Calculated properties

Task: estimate the r2SCAN+D3(BJ) result for CsPbIF$_{2}$ (P4/mmm).
Answer: formation energy from the elements -2.1 eV/atom

Q: What does DFT (PBEsol) give for MgZn$_{3}$Se$_{2}$Te$_{2}$ (P3m1) (+1.6% biaxial strain in the (0001) plane)?
A: The theoretical E$_{g}$ is 0.7 eV.

Task: estimate the Tersoff (force field) result for GeSi$_{5}$ (P3m1) (-2% uniaxial strain along [0001]).
Answer: energy difference ΔE with respect to the unstrained lattice 4.308 meV per atom and uniaxial stress σ (positive in tension) -3.366 GPa

Q: What does EAM (force field) give for AgPd (P3m1)?
A: The V/N is 16 Å3/atom.

Q: What does DFT (PBE) give for Ir$_{7}$Ni (C2/m) (+2.4% biaxial strain in the (100) plane, other dimensions held)?
A: The density of states within about 0.2 eV of the Fermi energy is 1.165 states/eV per atom.

Task: estimate the DFT (PBEsol) result for ScGaAs$_{2}$ (P3m1) (remark: without LO-TO splitting).
Answer: highest optical phonon frequency at Γ 292 cm^-1

Q: What does MACE-MPA-0 (machine-learned potential) give for CaF2-type PtAl$_{2}$ (+2% biaxial strain in the (001) plane, other dimensions held) (remark: without LO-TO splitting)?
A: The highest optical phonon frequency at Γ is 269 cm^-1.

Task: estimate the DFT (PBEsol) result for Ru$_{4}$Ir (Cm).
Answer: shortest bond length from Ir to its first coordination sphere 2.627 Å and longest Ir bond length in the first coordination shell 2.728 Å

Q: What does GLLB-SC give for ordered Sn$_{0.1}$Si$_{0.4}$Ge$_{0.5}$ (I$\bar{4}$) (-0.8% uniaxial strain along [001])?
A: The CBM effective mass is 0.27 m₀.

Q: What does SCAN give for AlBiFe2O6 (R3)?
A: The total magnetic moment per atom is 0.0 μ_B/atom.

Task: estimate the MEAM (force field) result for Mn$_{2}$Co$_{3}$Ni$_{3}$ (P$\bar{4}$m2) (-1% uniaxial strain along [001]).
Answer: V/N 11 Å3/atom

Task: estimate the DFT (PBE) result for LaCuNCl (R3m).
Answer: lattice parameter a 4.011 Å, lattice parameter c 20.19 Å, crystal density 4.460 g/cm3, ⟨d$_{NN}$⟩ 2.053 Å, shortest bond length from La to its first coordination sphere 2.404 Å and longest La bond length in the first coordination shell 2.404 Å